Computed values

With G0W0 with spin-orbit coupling, we obtain for RbCl5 [Fmm2] a theoretical bandgap energy of 3.66 eV.